knock-on displacement of Cd in GaP at a strain of −1% | PBEsol Born-Oppenheimer dynamics | displacement threshold energy 7.05 eV
knock-on displacement of In in AlAs at a strain of +2.3% | VASP (LDA) | displacement threshold energy 9.99 eV | Frenkel pair formation energy 5.23 eV | return barrier 0.303 eV | defect-pair relaxation volume -1.27 Å³